Computed values

Task: estimate the PBEsol result for ZrMoNi₂Ge₄ in P4mm.
Answer: formation energy -0.43 eV per atom

Q: What does r2SCAN+D3(BJ) give for C6H4F4Br2N2 in P-1 (remark: doubtful)?
A: The electron effective mass is 5.61 electron masses.

Q: What does PBEsol give for Mg2Ag3Cd3 in P-6m2?
A: The lowest optical phonon at the zone centre (negative if imaginary) is 69.71 cm⁻¹.

Q: What does mBEEF give for TiFe₄Zn in F-43m ((110)-plane biaxial strain: +0.8%) (remark: doubtful)?
A: The calculated band gap is 0.00 eV.

Task: estimate the MS2 result for ordered Ca₀.₅Ba₀.₅InCl₃ in R3 (remark: doubtful: it includes the strain energy of another functional's geometry).
Answer: formation energy -1.85 eV per atom

Task: estimate the r2SCAN result for ZrVW in Imma (under uniaxial strain of +2.4% in the [001] direction).
Answer: lattice constant a 5.242 Å, lattice constant b 5.271 Å, lattice constant c 7.638 Å, density 10.26 g/cm³, mean distance to the nearest neighbour 2.780 Å and shortest distance from V to its first shell of neighbours 2.635 Å

Q: What does r2SCAN give for HfZr2N in Immm?
A: The density of states within about 0.2 eV of the Fermi level is 0.472 states/eV per atom and the mean Fermi velocity is 4.090 10⁵ m/s.

Task: estimate the PBEsol result for HgGeS in P3m1 (remark: doubtful: it includes the strain energy of another functional's geometry).
Answer: formation energy -0.12 eV per atom

Task: estimate the r2SCAN result for rutile tungsten(IV) oxide in P4₂/mnm (under biaxial strain of +1% in the (100) plane, other dimensions fixed).
Answer: density of states within about 0.2 eV of the Fermi level 0.311 states/eV per atom and mean in-plane stress, positive in tension 6.451 GPa

Q: What does PBEsol give for ScHf2VC4 in P2/m (-4.5% biaxial strain in the (010) plane, other dimensions held)?
A: The density of states within about 0.2 eV of the Fermi level is 0.184 states/eV per atom, the energy relative to the unstrained cell is 96.32 meV/atom and the mean in-plane stress, positive in tension is -33.55 GPa.

Q: What does MACE-MPA-0 (machine-learned potential) give for strontium metaborate in Cccm?
A: The shear modulus (Hill average) is 51.31 GPa, the Young's modulus (Hill average) is 131.0 GPa, the Poisson's ratio (Hill average) is 0.277, the longitudinal speed of sound in a polycrystal is 6.708 km/s, the transverse speed of sound in a polycrystal is 3.727 km/s and the elastic Debye temperature is 553.6 K.

Q: What does GFN1-xTB (tight binding) give for ordered In₀.₂₅Ga₀.₇₅P₀.₂₅As₀.₇₅ in P3m1?
A: The volume is 23.9 Å³ per atom.

Q: What does PET-OMat-S (machine-learned potential) give for CoNiB₂ in Amm2?
A: The bulk modulus is 275 GPa.

Q: What does SevenNet-0 (machine-learned potential) give for Ni₃AgCuIn₃ in Pmm2 (remark: doubtful: it relaxed to a cell whose proportions differ from the given one's by over 8%; without LO-TO splitting)?
A: The highest zone-center phonon is 225 cm⁻¹.

Task: estimate the r2SCAN result for Co₄AgRu₅ in P4/mmm (under uniaxial strain of -2% in the [100] direction).
Answer: density of states within about 0.2 eV of the Fermi level 1.142 states/eV per atom and spin polarisation near the Fermi level -6.98 %

Q: What does r2SCAN-L give for Mn₃Ni₂IrSi₆ in C2/m?
A: The volume is 11.2 Å³ per atom.

Q: What does PBE0 give for LaTlSeTe in P-6m2?
A: The calculated smallest direct gap is 3.340 eV.

Q: What does LDA give for PtSnMoSe₆ in P3m1?
A: The density of states within about 0.2 eV of the Fermi level is 0.220 states/eV per atom.

Task: estimate the HSE06 result for CsRbMnF₅ in Pmmm.
Answer: magnetic moment 0.50 μB per atom

Task: estimate the LAK result for AgZn₅ in Cmmm.
Answer: density of states within about 0.2 eV of the Fermi level 0.262 states/eV per atom

Q: What does r2SCAN give for Sn3Si4Ge7 in R3m (R3m order with 29% unlike pairs)?
A: The formation energy is 0.09 eV per atom.

Q: What does SevenNet-l3i5 (machine-learned potential) give for Ti₃Nb₃Ge₄ in Amm2?
A: The volume is 16.7 Å³ per atom.

Task: estimate the MACE-MPA-0 (machine-learned potential) result for La6C2SnSb in Fm-3m.
Answer: bulk modulus 58 GPa

Task: estimate the r2SCAN result for Ag₃Au₃In₂ in C2 ((001)-plane biaxial strain: +3%).
Answer: longest distance from In to its first shell of neighbours 3.087 Å and strain normal to the (001) plane -3.855 %